Cu3Au4Mn2 [No. 12]; PBEsol; density of states within about 0.2 eV of the Fermi energy 0.326 states/eV per atom; spin polarisation in the vicinity of the Fermi level -6.31 %; highest spin moment of any atom 3.849 μ_B
C3H5N5 [P21/c], at 4 GPa; LDA; theoretical minimum direct band gap 3.059 eV
NbNaCs2OF5 [No. 107], +0.5% uniaxial deformation along [110]; LDA; density of states within about 0.2 eV of the Fermi energy 0.542 states/eV per atom
TaZrK2N6 [No. 123], P4/mmm ordering, 33% unlike pairs; PBEsol; density of states within about 0.4 eV of the Fermi energy 1.002 states/eV per atom; ΔE vs. Fm-3m order 18.26 meV per atom